{"formula": "AlN(0001) with a 3:4 ratio of adsorbed F to top-layer Al", "case": "Hf atom (bonded to 4 N, and to 2 F of the surface) of intact adsorbed Hf(NMe2)4, adsorption density 1.00 nm⁻²", "xc": "r2SCAN on r2SCAN+rVV10 geometries", "remark": "the slab has an unscreened polarization field; partly dissociated, with a bond stretched by over 18%; a bond of the surface opens", "ground-state Bader charge of Hf [e]": 2.47, "Bader charge of Hf with the core hole (hole charge included) [e]": 2.47, "adsorbate's uptake of Bader electrons in response to core ionisation (overstates the charge transfer)": 0.18}